Computed values

With Meep, on r2SCAN with the gap of HSE06, we obtain for Pb3MoO6 [P-1] (gap: HSE06, wavelength: 200, period: 100, width: 30, height: 150) a WGP extinction ratio at λ = 200 nm of 40.5 dB and an optical transmittance of the wire grid at a wavelength of 200 nm of 28 %.